Simulation summary

Compound & Theory & Remark & Result \\
\hline
W(100) with one W atom 1.5 Å below the surface replaced by Al & rev-vdW-DF2 & - & height of the aluminum atom over the uppermost atoms of the pristine surface -1.54 Å; Al offset from the lattice site 0.11 Å; minimum Al–W interatomic distance 2.58 Å; Bader charge of the aluminum atom 1.52 e; greatest distance moved by a host atom 0.05 Å \\
Al in place of one N atom 4.3 Å below the TiN(100) surface & rev-vdW-DF2 & run without spin, though it may be magnetic & height of the aluminum atom over the uppermost atoms of the pristine surface -4.20 Å; Al offset from the lattice site 0.10 Å; minimum Al–Ti interatomic distance 2.29 Å; Bader charge of the aluminum atom -0.03 e; greatest distance moved by a host atom 0.32 Å \\